CH3CH2I on PF3-precovered Mo(110) (3.6 PF3/nm²), periodic surface cell of 1.12 square nanometres
functional: rev-vdW-DF2
net Bader charge of the adsorbate: 0.04 e
work function change upon adsorption, ΔΦ: -0.51 eV
wavenumber of the stiffest harmonic adsorbate mode: 3094 cm⁻¹

zircon-type ZrSiO4, complex of H at an interstitial site and H at an interstitial site, charge -1, spin 1/2, about C1 symmetry, nucleus: Zr with 8 O at 2.15 to 2.30 Å and 2 H at 2.29 to 2.46 Å, 3.63 Å from the atom with the most spin
functional: r2SCAN on HSE06 geometries
remark: hardly checked against measurements for such a metal; this charge is never the stable one; much of the isotropic part may be the PAW potential's error; the isotropic part is numerically unsure by about 3 MHz; the orbital term is left out, and may be large; the isotropic part lacks core polarization; in a test radical the isotropic part was over 25% off the all-electron value
isotropic hyperfine parameter a for zirconium-91: 31.3 MHz

breaking of the Si-N bond by H2F3⁻(aq) in SiN_x modeled as the cluster Si(NHSiH3)(NH2)2-NHSiH3, 3 additional explicit water molecules, 1 M etchant, associative mechanism
functional: ωB97M-V/SMD//B3LYP-D4
remark: this method missed its lab check; probably overstates the barrier, as another protonated group would leave first; ωB97M-V's Si-N barriers are far below those from measured etch rates
Gibbs free energy barrier at 25 °C (largest rise from the reactants or any preceding minimum): 42.0 kJ mol⁻¹
decadic logarithm of the Eyring–Polanyi rate per bond in s⁻¹ at 25 °C with etchant at 1 mol dm⁻³: 5.4

reaction AlH(iPr-amd)* → AlH* + iPr-amd* on Al-terminated NiAl(100), iPr-amd: N,N'-diisopropylacetamidinate
functional: optB88-vdW//rev-vdW-DF2
remark: the same calculation in rev-vdW-DF2 missed its lab check; the barrier may be too low, as DFT didn't follow the whole path
activation energy from the adsorbed reactant: 0.89 eV

clean aluminum (111) surface, ordered monolayer of the phosphonic acid C6H6F9O3P (R-PO(OH)2 → RPO3H* + ½ H2, R = 1H,1H,2H,2H-perfluorohexyl)
functional: BEEF-vdW on rev-vdW-DF2 geometries
remark: not checked against measurements; a thicker slab binds a little more weakly; a small difference, which magnifies errors
differential reaction energy per molecule from 2.42 to 2.90 molecules/nm² (negative = favorable): -2.3 eV
differential reaction energy per molecule from 2.90 to 3.63 molecules/nm² (negative = favorable): -3.3 eV

a-In–Ga–Zn–O with cation ratio In:Ga:Zn = 1:2:1, In atom (bonded to 5 O; 3.29 Å from the defect) at an O vacancy holding one H (charge +1; as H on metal; the missing O was bonded to 1 In and 2 Ga; nearest metals Ga at 1.8 Å, Ga at 2.2 Å, In at 3.3 Å, In at 3.4 Å and Ga at 3.5 Å)
functional: HSE06 on r2SCAN geometries
remark: such values missed their lab check, which had only other elements; a learned potential made the glass
¹¹⁵In C_Q: 304 MHz

(Li, Ti)-codoped w-GaN with Li on 4.17% and Ti on 8.33% of cation sites, 0 GPa, one Ga42Ti4Li2N48 quasirandom supercell, lowest of the unconstrained ferroelectric switching paths found, 48 formula units
functional: HSE06 on r2SCAN+rVV10 geometries
remark: not checked against measurements
polarization reversal barrier: 83.4 meV per formula unit

amorphous ternary oxide containing indium and zinc in a mole ratio of 1 to 2, O atom (bonded to 1 In and 3 Zn; 2.90 Å from the defect) at an O vacancy (charge +2; the missing O was bonded to 1 In and 3 Zn; nearest metals Zn at 2.5 Å, In at 2.8 Å, Zn at 2.9 Å, Zn at 3.0 Å and Zn at 3.1 Å)
functional: r²SCAN
remark: such values missed their lab check; a learned potential made the glass; the sign means little, as η is near 1
¹⁷O C_Q: -2.64 MHz
ηQ: 0.98

shorted FeCAP made of (001)-oriented Pca21 ZrO2 and W(110) electrodes, film of 8 cation layers, bcc W adopting the film's in-plane lattice, abrupt interfaces, one polarization domain, polarization with cubic fluorite as the zero, top-interface outermost cations each with 1/2 O less and 1/2 F more, P oriented toward the top interface
functional: TASK on r2SCAN+rVV10 geometries
remark: not checked against measurements
E⊥ in the film (normal to the film plane, negative if opposing P): -0.1 MV/cm

Ru(0001) with a 0.25 ML p(2×2) O overlayer in hcp hollow sites, reaction TiCl4 → TiCl3* + Cl* (dissociative adsorption), 1.01 nm² simulation cell
functional: RPBE//r2SCAN+rVV10
remark: not checked against measurements; the product has a lower form
reaction energy from separated reactants to product: -0.13 eV
reaction energy at the most stable site found, from separated reactants to product: -0.47 eV

reaction NO* → N* + O* on Sc/Si-terminated ScSi(010) (axes c < a < b)
functional: harmonic transition-state theory on optB88-vdW//rev-vdW-DF2
remark: the same calculation in rev-vdW-DF2 missed its lab check on barriers
log₁₀(k_−1/s⁻¹), reverse step, per site with θ = 1 for each reacting adsorbate, T = 300 °C: -8.5

Si0.5Ge0.5(100), with OH on each dimer's Si and H on its Ge, on alternate sides of the row, band of the antisymmetric N-C stretch of CH3 bonded to N (3 modes per cell) at the reacting site after the step O-H* + Hf(NMe2)4 → O-Hf(NMe2)3* + HNMe2, slab model with a cell area of 1.2 nm²
functional: r2SCAN+rVV10
remark: one random arrangement of the alloy; the product may have lower forms
harmonic frequency ω of the band's lowest-frequency mode: 1181 cm⁻¹
upper end of the band's harmonic frequency range: 1186 cm⁻¹

beta-Ga2O3 (C2/m), complex of Li at an interstitial site and Fe substituting for Ga, most favourable atomic arrangement for each defect charge
functional: HSE
remark: the supercell may bias an open shell's anisotropy; not checked against measurements
strain derivative of the formation energy in charge state 0 under tensile biaxial strain in the (001) plane: -210 meV/%
strain derivative of the defect formation energy under uniaxial tension along [100], charge state 0: -103 meV/%

O vacancy near the Al2O3/In-terminated InP(001) interface, 0.1 Å into the amorphous Al2O3 from interface 1, the upper cation-terminated (001) face of InP against Al2O3, total charge +2, reaction: H in the O vacancy + H on a nearby anion → the vacancy + H2
functional: HSE06 + transition-state theory with a kT/h prefactor
remark: one path at one site in one model; not checked against measurements
log10 k_−1 (k_−1 in s⁻¹, reverse step, ZPE-corrected) at 125 °C: 2.8
log10 k_−1 (k_−1 in s⁻¹, reverse step, ZPE-corrected) at 400 °C: 7.1

reaction Rh(CH2CHCH2)(CO)2* → Rh(CO)2* + CH2CHCH2* on Si-terminated MnP-type RhSi(011) (axes b < a < c) precovered with 7.6 CH3 per nm², periodic surface cell of 1.58 square nanometres
functional: RPBE//rev-vdW-DF2
remark: the layer rearranges into a higher form than its reference, and a lower one may exist; the saddle has no imaginary mode on a rigid slab; the search may have missed a lower arrangement of the layer; the reactant is unbound in this method, so this means little
activation energy from the adsorbed reactant: 0.03 eV

ligand redistribution Ru(CH3)2Cl2(g) + Al(CH3)3(g) → Ru(CH3)3Cl(g) + Al(CH3)2Cl(g)
functional: CCSD(T)//ωB97X-D3(BJ)
remark: not checked against measurements
H(products) − H(reactants) at 298 K: -75.2 kJ mol⁻¹